compound  functional  remark  result
hexagonal CdS(10-10) with a Rb2S5(001) overlayer  r²SCAN+rVV10 with HSE06 band edges  -  hole barrier from the film into the substrate 0.25 eV; electron barrier from the substrate into the film 0.82 eV
Ag2MoO4(111) with a Bi2O2Se(112) overlayer  r²SCAN+rVV10 with HSE06 band edges  -  hole barrier from the film into the substrate 1.04 eV
GaSb(110) with a ZnF2(110) overlayer  r²SCAN+rVV10 with HSE06 band edges  -  hole barrier from the film into the substrate -5.29 eV; electron barrier from the substrate into the film 0.25 eV
Fm-3m PrN(100) on I41/a CaMoO4(001)  r²SCAN+rVV10 with HSE06 band edges  4f levels left out  hole barrier from the film into the substrate 4.40 eV; electron barrier from the substrate into the film 0.00 eV
MgBr2(0001) with a ZrSe3(001) overlayer  r²SCAN+rVV10 with HSE06 band edges  -  hole barrier from the film into the substrate 2.12 eV; electron barrier from the substrate into the film -2.39 eV
LaLuO3(001) with an AlSb(110) overlayer  r²SCAN+rVV10 with HSE06 band edges  -  hole barrier from the film into the substrate 3.22 eV; electron barrier from the substrate into the film -1.78 eV
P4/nmm LiOH(001) on P-43m Cu3TaS4(100)  r²SCAN+rVV10 with HSE06 band edges  -  hole barrier from the film into the substrate -2.12 eV; electron barrier from the substrate into the film 1.22 eV
AlInP2(100) [zincblende (110)] with a Si(100) overlayer  r²SCAN+rVV10 with HSE06 band edges  -  hole barrier from the film into the substrate 0.41 eV; electron barrier from the substrate into the film -0.66 eV
Nb2O5(100) with a cubic HfO2(110) overlayer  r²SCAN+rVV10 with HSE06 band edges  -  hole barrier from the film into the substrate -0.02 eV; electron barrier from the substrate into the film 1.30 eV
AlSb(110) with a CuAlTe2(110) overlayer  r²SCAN+rVV10 with dielectric-dependent hybrid r²SCAN band edges  -  hole barrier from the film into the substrate -0.22 eV
F-43m AlP(110) on I-42d CuAlS2(110), fit 3  r²SCAN+rVV10 with dielectric-dependent hybrid r²SCAN band edges  this method missed its lab check  hole barrier from the film into the substrate 0.27 eV; electron barrier from the substrate into the film -0.61 eV
P-4m2 Ga2AsP(112) [zincblende (110)] on F-43m SiGe(110), fit 2  r²SCAN+rVV10 with HSE06 band edges  not checked against measurements  hole barrier from the film into the substrate -0.49 eV; electron barrier from the substrate into the film 0.26 eV
ZnSnP2(110) with a cubic CdS(110) overlayer  r²SCAN+rVV10  not checked against measurements  hole barrier from the film into the substrate -0.93 eV; electron barrier from the substrate into the film -0.71 eV
CdSnP2(101) with a ZnSnP2(101) overlayer, fit 3  r²SCAN+rVV10 with HSE06 band edges  not checked against measurements  hole barrier from the film into the substrate 0.04 eV; electron barrier from the substrate into the film 0.55 eV
R3m InSe(0001) on I4/mmm Ba4As2O(001)  r²SCAN+rVV10 with HSE06 band edges  -  hole barrier from the film into the substrate -0.79 eV; electron barrier from the substrate into the film -0.80 eV
P-4m2 InGaAs2(112) [zincblende (110)] on R3m MoS2(0001)  r²SCAN+rVV10 with HSE06 band edges  -  hole barrier from the film into the substrate 0.57 eV; electron barrier from the substrate into the film -0.28 eV